Simulation summary

According to DFT-r2SCAN, Ga3Na4Si3O12Cl sodalite has an average electron effective mass of 0.49 m_0.

According to DFT-r2SCAN, Cu6Zn5Ga (Cmmm) has a lightness (L*) of 77, a redness (a*) of 17, a b* of 0.00 and a CIE 1976 a,b chroma of 17.